Calculated properties

Within r²SCAN, LaYAlGa (space group I-4m2) is found to have a volume per atom of 25 Å3/atom.
Na incorporated on the Zr sublattice (NaZr) in monoclinic ZrO2 (space group P21/c) (on 1 of 8 sublattice sites) was studied in r²SCAN, where its substitution energy equals 12.1 eV.
A neutral In vacancy (VIn) in InAl3P3As (space group R3m) (vs. pure elements, 32 atoms/cell) was studied in MACE-MPA-0 (machine-learned potential), where its E_form equals 2.7 eV.
Within PBEsol, Bi incorporated on the Te sublattice (BiTe) (site 1 of 2) in CsLaTe2 (space group R3m) (on 1 of 14 sublattice sites) is found to have a substitution energy of 2.6 eV.
Within r²SCAN, NbTi2SiC4 (space group P3m1) is found to have a formation enthalpy of -0.2 eV per atom.
Within optB88-vdW, Cd incorporated on the Mg sublattice (CdMg) in Mg2LaZn3 (space group P6/mmm) (on 1 of 12 sublattice sites) is found to have a density of states within about 0.4 eV of the Fermi energy of 0.461 states/eV per atom.
Ag4BC23F20 (space group Imm2) was studied in r²SCAN+D3(BJ), where its cell parameter a equals 9.913 Å, its lattice parameter b equals 11.02 Å and its cell parameter along the c axis equals 11.34 Å.
The (110) surface plane of ScPt2Si (space group Cmcm) (10.3 Å thin film) was studied in SevenNet-0 (machine-learned potential), where its surface formation energy equals 1.3 J m⁻².
Within PET-MAD-S 1.6 (machine-learned potential), the (100) surface plane of BaCaGe (space group Pnma) (4.2 Å thin film) is found to have a surface formation energy of 0.5 J m⁻².
A neutral Fe-on-Nb antisite defect (FeNb) in NbFeRh6 (space group P4/mmm) (vs. pure elements, 32 atoms/cell) was studied in r²SCAN, where its E_form equals 2.1 eV.
Within HSE06, ZrTi2TaN4 (space group P2/m) is found to have a density of states within about 0.4 eV of the Fermi energy of 0.338 states/eV per atom.
Within rVV10, a 2D slab of Zr2Pt3Se10 (space group C2/m) (2-layer) is found to have an IP of 5.4 eV.
Within HISS, the (100) surface plane of EuZn2Sn2 (space group P4/nmm) (4.5 Å thin film) is found to have a theoretical band gap Eg of 0.0 eV.
Within PBEsol, BiGaO3 (space group P21/c) is found to have a volume per atom of 14 Å3/atom.
WVMo2Se8 (space group Cm) was studied in MACE-MPA-0 (machine-learned potential) (remark: doubtful: it includes the strain energy of another functional's geometry), where its formation enthalpy equals -0.6 eV per atom.
Within HSE06, RuRh2Co (space group P4/mmm) is found to have a theoretical band gap Eg of 0.0 eV.
Cs4BaSrCd2As4 (space group I-42m) was studied in PBEsol, where its S-wave velocity of the polycrystalline material equals 1.436 km/s, its ΘD (elastic) equals 145.3 K and its directionally averaged hole effective mass (harmonic mean) equals 2.033 mₑ.
Within PBEsol, a neutral Pt vacancy (VPt) in PtPd (space group P-6m2) (in the platinum-rich limit, using a cell of 36 atoms) is found to have an E_form of 1.5 eV.
Within PBEsol, a neutral La vacancy (VLa) (14-fold site) in Mg5La6Ag (space group Cmmm) (vs. pure elements, 36 atoms/cell) is found to have an E_form of 1.8 eV.
Within HSE03, the (100) surface plane of Zr3FeCu (space group C2/m) (15.7 Å thin film) (remark: doubtful: it includes the strain energy of another functional's geometry) is found to have a surface formation energy of 1.8 J m⁻².
Within PBEsol, the (10-11) surface plane of BaCa2P2 (space group P-3m1) (7.2 Å thin film) is found to have an IP of 3.4 eV.
Within BEEF-vdW, a slab cut parallel to the (11-20) plane of BaYZn2Ge2 (≈8-Å-thick layer, indices in the ordered crystal's lattice basis) is found to have a work function φ of 3.6 eV.
A slab cut parallel to the (100) plane of Sc4FeCo3 (film thickness ~9 Å, {110}-oriented with respect to the parent cubic axes, Ni in place of the outermost Co) was studied in HSE06, where its density of states within about 0.2 eV of the Fermi energy equals 0.435 states/eV per atom, its spin polarization near the Fermi level equals -31.38 % and its largest atomic spin magnetic moment equals 2.620 Bohr magnetons.
Na incorporated on the In sublattice (NaIn) in thortveitite-type In2Si2O7 (on 1 of 6 sublattice sites) was studied in HSE06, where its theoretical maximum gap around the Fermi energy equals 3.688 eV, its theoretical E_LUMO − E_HOMO equals 0.201 eV, its net magnetic moment of the simulation cell (spin only) equals 2 Bohr magnetons and its largest atomic spin magnetic moment equals 0.328 Bohr magnetons.
The (0001) surface plane of YAgSSe (space group R-3m) (10.9 Å thin film) was studied in PBEsol, where its surface formation energy equals 0.4 J m⁻².
Within LDA, the (110) surface plane of NaAuC2 (space group P4/mmm) (5.3 Å thin film) is found to have a conduction band minimum below the vacuum level of 4.0 eV.
Ru incorporated on the Fe sublattice (RuFe) in L21 MnFe2Si (on 1 of 16 sublattice sites) was studied in PBEsol, where its density of states within about 0.4 eV of the Fermi energy equals 0.795 states/eV per atom, its spin polarization near the Fermi level equals 83.30 %, its net magnetic moment of the simulation cell (spin only) equals 24.01 Bohr magnetons and its largest atomic spin magnetic moment equals 2.420 Bohr magnetons.
The (100) surface plane of SrLaAgSe3 (space group P21/m) (15.3 Å thin film) was studied in HISS+SOC, where its conduction band minimum below the vacuum level equals 3.6 eV.
SnGe3CSi7 (space group Cm) was studied in PBEsol, where its formation enthalpy equals 0.2 eV per atom.
Pt5SSe8Te (space group P3m1) was studied in rev-vdW-DF2, where its density of states within about 0.4 eV of the Fermi energy equals 0.276 states/eV per atom.
A (100) film of YNiSiN (about 7 Å thick (on the ordered crystal's own axes), with Cu for the outermost Ni) was studied in LDA, where its theoretical band gap Eg equals 0.0 eV.
The (001) surface plane of MgY2 (space group Cmcm) (5.4 Å thin film) was studied in PBEsol, where its surface formation energy equals 1.0 J m⁻².